| Formula | Case | Method | Remark | Result |
|---|---|---|---|---|
| amorphous In-Ga-Zn-O (In:Ga:Zn = 1:3:6) | Zn atom (neighbours O at 1.86, 1.95 and 2.05 Å; H at 1.67 Å; nearest metal Zn at 2.72 Å; 1.67 Å from the defect) at interstitial H (charge -1; as H on metal; nearest metals Zn at 1.7 Å, Ga at 1.9 Å, Zn at 2.1 Å, Ga at 2.4 Å and Zn at 2.9 Å) | LAK on r2SCAN geometries | such values missed their lab check; a learned potential made the glass; usually not the lowest form at this charge | quadrupole coupling C_Q of ⁶⁷Zn -24.4 MHz; field-gradient asymmetry η 0.26 |
| amorphous In-Zn-O with In:Zn = 1:1 | Zn atom (bonded to 4 O; 3.99 Å from the defect) at an O vacancy (charge +2; the missing O was bonded to 4 In; nearest metals In at 2.6 Å, In at 2.7 Å, In at 2.7 Å, In at 2.8 Å and Zn at 3.4 Å) | LAK on r2SCAN geometries | such values missed their lab check; a learned potential made the glass; includes a lasting rearrangement of the glass; the sign means little, as η is near 1 | quadrupole coupling C_Q of ⁶⁷Zn 19.7 MHz |
| amorphous Ga-Zn-O with Ga:Zn = 1:5 | Zn atom (bonded to 3 O; 3.91 Å from the defect) at an O vacancy holding one H (charge -1; as H on metal; the missing O was bonded to 4 Zn; nearest metals Zn at 1.6 Å, Zn at 1.8 Å, Zn at 1.8 Å, Zn at 2.5 Å and Zn at 3.4 Å) | LAK on r2SCAN geometries | such values missed their lab check; a learned potential made the glass; metals trap two of the electrons, and in HSE06 such forms are almost never as stable as charge +1 | quadrupole coupling C_Q of ⁶⁷Zn 50.3 MHz |
| amorphous Ga-Zn-O with Ga:Zn = 2:1 | Zn atom (bonded to 4 O; 2.51 Å from the defect) at interstitial H (charge +1; as a hydroxyl; nearest metals Ga at 2.3 Å, Zn at 2.5 Å, Zn at 2.5 Å, Ga at 2.9 Å and Ga at 3.1 Å) | LAK on r2SCAN geometries | such values missed their lab check; a learned potential made the glass | quadrupole coupling C_Q of ⁶⁷Zn 16.1 MHz |
| amorphous In-Ga-Zn-O (In:Ga:Zn = 3:1:2) | Zn atom (bonded to 4 O; 3.25 Å from the defect) at an O vacancy holding one H (charge +1; as H on metal; the missing O was bonded to 1 In and 2 Zn; nearest metals Zn at 1.9 Å, Zn at 2.0 Å, In at 2.1 Å, In at 3.3 Å and Ga at 3.4 Å) | r2SCAN | such values missed their lab check; a learned potential made the glass | quadrupole coupling C_Q of ⁶⁷Zn -31.5 MHz; field-gradient asymmetry η 0.69 |
| amorphous In-Ga-Zn-O (In:Ga:Zn = 1:3:2) | Zn atom (bonded to 5 O; 2.50 Å from the defect) at an O vacancy holding two H (charge +2; as one H on metal and a hydroxyl; the missing O was bonded to 2 Ga and 2 Zn; nearest metals Zn at 1.5 Å, Ga at 1.9 Å, Zn at 2.2 Å, Ga at 2.3 Å and Ga at 3.3 Å) | LAK on r2SCAN geometries | such values missed their lab check; a learned potential made the glass | quadrupole coupling C_Q of ⁶⁷Zn -15.1 MHz |
| amorphous In-Zn-O with In:Zn = 1:2 | Zn atom (bonded to 4 O; 4.00 Å from the defect) at interstitial H (charge -1; as H on metal; nearest metals Zn at 1.6 Å, In at 2.2 Å, Zn at 2.4 Å, Zn at 3.1 Å and In at 3.3 Å) | LAK on r2SCAN geometries | such values missed their lab check; a learned potential made the glass; usually not the lowest form at this charge | quadrupole coupling C_Q of ⁶⁷Zn -14.7 MHz |
| amorphous Ga-Zn-O with Ga:Zn = 5:1 | Zn atom (bonded to 4 O; 3.32 Å from the defect) at an O vacancy holding two H (charge +2; as one H on metal and a hydroxyl; the missing O was bonded to 2 Ga and 1 Zn; nearest metals Ga at 1.8 Å, Ga at 2.1 Å, Zn at 2.5 Å, Ga at 2.9 Å and Ga at 3.1 Å) | r2SCAN | such values missed their lab check; a learned potential made the glass | quadrupole coupling C_Q of ⁶⁷Zn -24.9 MHz; field-gradient asymmetry η 0.29 |
| amorphous In-Zn-O with In:Zn = 1:3 | Zn atom (bonded to 4 O; 3.03 Å from the defect) (the higher in coupling of 2 such) at an O vacancy (charge 0; the missing O was bonded to 4 Zn; nearest metals Zn at 1.2 Å, Zn at 1.5 Å, Zn at 2.6 Å, Zn at 3.0 Å and Zn at 3.0 Å) | HSE06 on r2SCAN geometries | such values missed their lab check; a learned potential made the glass; it may ionize in a larger cell; includes a lasting rearrangement of the glass | quadrupole coupling C_Q of ⁶⁷Zn 25.3 MHz |
| amorphous In-Ga-Zn oxide (In:Ga:Zn = 2:1:3) | Zn atom (bonded to 4 O; 3.32 Å from the defect) at an O vacancy (charge +2; the missing O was bonded to 3 In and 1 Zn; nearest metals In at 2.3 Å, In at 2.3 Å, In at 2.4 Å, Zn at 2.8 Å and Zn at 3.3 Å) | HSE06 on r2SCAN geometries | such values missed their lab check; a learned potential made the glass | quadrupole coupling C_Q of ⁶⁷Zn 29.4 MHz |
| amorphous In-Ga-Zn-O (In:Ga:Zn = 1:4:1) | Zn atom (bonded to 3 O; to 4 O without the defect; 1.68 Å from the defect) at an O vacancy (charge 0; the missing O was bonded to 2 Ga and 1 Zn; nearest metals Ga at 1.6 Å, Zn at 1.7 Å, Ga at 2.2 Å, Ga at 2.6 Å and In at 3.3 Å) | r2SCAN | such values missed their lab check; a learned potential made the glass; the sign means little, as η is near 1 | quadrupole coupling C_Q of ⁶⁷Zn 17.6 MHz; field-gradient asymmetry η 0.93 |
| amorphous In-Zn-O with In:Zn = 1:5 | Zn atom (with a share of the trapped electrons; neighbours O at 1.94, 1.98 and 1.99 Å; nearest metal In at 2.72 Å; 2.77 Å from the defect) at interstitial H (charge -1; as a hydroxyl; nearest metals Zn at 2.4 Å, Zn at 2.4 Å, Zn at 2.6 Å, Zn at 2.8 Å and In at 2.9 Å) | r2SCAN | such values missed their lab check; a learned potential made the glass; it may ionize in a larger cell; metals trap two of the electrons, and in HSE06 such forms are almost never as stable as charge +1 | quadrupole coupling C_Q of ⁶⁷Zn -12.6 MHz; field-gradient asymmetry η 0.86 |
| amorphous Ga-Zn-O with Ga:Zn = 1:2 | Zn atom (bonded to 3 O at 1.87 to 1.96 Å), quenched structure 5, no defects | r2SCAN | such values missed their lab check; a learned potential made the glass | quadrupole coupling C_Q of ⁶⁷Zn 48.3 MHz; field-gradient asymmetry η 0.49 |
| a-InGaZnO4 | Zn atom (neighbours O at 1.83, 1.86 and 1.91 Å; nearest metal Ga at 2.94 Å; 2.4 Å from the defect) at an O vacancy (charge +2; the missing O was bonded to 4 Zn; nearest metals Zn at 2.3 Å, Zn at 2.4 Å, Zn at 2.4 Å, Zn at 3.3 Å and Zn at 3.4 Å) | HSE06 on r2SCAN geometries | such values missed their lab check; a learned potential made the glass | quadrupole coupling C_Q of ⁶⁷Zn 57.2 MHz; field-gradient asymmetry η 0.37 |
| amorphous In-Ga-Zn oxide (In:Ga:Zn = 3:1:1) | Zn atom (bonded to 4 O; to 3 O without the defect; 3.65 Å from the defect) at an O vacancy (charge +2; the missing O was bonded to 3 In and 1 Zn; nearest metals In at 2.5 Å, In at 2.6 Å, Zn at 2.7 Å, In at 2.9 Å and In at 3.4 Å) | LAK on r2SCAN geometries | such values missed their lab check; a learned potential made the glass | quadrupole coupling C_Q of ⁶⁷Zn -25.1 MHz |
| amorphous In-Ga-Zn-O (In:Ga:Zn = 5:1:6) | Zn atom (bonded to 5 O at 1.95 to 2.29 Å), quenched structure 7, no defects | HSE06 on r2SCAN geometries | such values missed their lab check; a learned potential made the glass | quadrupole coupling C_Q of ⁶⁷Zn -27.5 MHz |
| amorphous In-Ga-Zn-O (In:Ga:Zn = 1:1:2) | Zn atom (bonded to 4 O at 1.87 to 2.07 Å), quenched structure 8, no defects | HSE06 on r2SCAN geometries | such values missed their lab check; a learned potential made the glass | quadrupole coupling C_Q of ⁶⁷Zn -26.0 MHz |
| amorphous In-Zn oxide (In:Zn = 2:1) | Zn atom (bonded to 4 O at 1.86 to 2.11 Å), defect-free, quenched sample 6 | r2SCAN | such values missed their lab check; a learned potential made the glass | quadrupole coupling C_Q of ⁶⁷Zn -35.9 MHz; field-gradient asymmetry η 0.35 |
| amorphous In-Ga-Zn oxide (In:Ga:Zn = 3:2:1) | Zn atom (bonded to 5 O at 1.97 to 2.16 Å), defect-free, quenched sample 4 | r2SCAN | such values missed their lab check; a learned potential made the glass | quadrupole coupling C_Q of ⁶⁷Zn 8.6 MHz; field-gradient asymmetry η 0.41 |
| amorphous Ga-Zn oxide (Ga:Zn = 1:1) | Zn atom (bonded to 5 O; 2.66 Å from the defect) at an O vacancy holding two H (charge 0; as two H on metals; the missing O was bonded to 2 Ga and 1 Zn; nearest metals Ga at 1.8 Å, Ga at 1.9 Å, Zn at 2.4 Å, Zn at 2.6 Å and Ga at 3.4 Å) | LAK on r2SCAN geometries | such values missed their lab check; a learned potential made the glass; includes a lasting rearrangement of the glass | quadrupole coupling C_Q of ⁶⁷Zn 23.6 MHz |
| amorphous In-Ga-Zn-O (In:Ga:Zn = 1:1:4) | Zn atom (bonded to 4 O; 3.56 Å from the defect) at an O vacancy with one H 3.4 Å away (charge -1; as H on metal; the missing O was bonded to 1 Ga and 2 Zn; the metals nearest to the vacant site are Zn at 1.6 Å, Zn at 1.7 Å, Zn at 2.1 Å, Zn at 2.2 Å and Zn at 3.3 Å) | LAK on r2SCAN geometries | such values missed their lab check; a learned potential made the glass; it may ionize in a larger cell; metals trap two of the electrons, and in HSE06 such forms are almost never as stable as charge +1; includes a lasting rearrangement of the glass | quadrupole coupling C_Q of ⁶⁷Zn 14.2 MHz |